Calculations on Nb8Ag [I4/mmm] with DFT-r2SCAN yield a K_0 of 170 GPa.

Calculations on In3AlN2As2 [P3m1] with DFT-PBEsol (remark: doubtful: the cell is unstable against strain in DFT) yield a K_0 of 79 GPa.

With MACE-MPA-0 (machine-learned potential), we obtain for orthorhombic Zr₂NbNi₄Si₄ [Imm2] a K_0 of 174 GPa.

Calculations on tetragonal CuInBr₄ [I4̄] with DFT-r2SCAN yield a K_0 of 10 GPa.

Calculations on trigonal TiW₃Co₈ [P3m1] with PET-OMat-S (machine-learned potential) yield a K_0 of 217 GPa.

Calculations on rhombohedral KHCl₂ [R3̄m] (on the lattice of KHBr2) with PET-OMat-S+D3(BJ) (machine-learned potential) yield a K_0 of 5 GPa.

With DFT-r2SCAN, we obtain for VIr4Ni3 [I4/mmm] a K_0 of 299 GPa.

Calculations on monoclinic MgZrSi₂O₇ [C2] with MACE-MPA-0 (machine-learned potential) yield a K_0 of 125 GPa.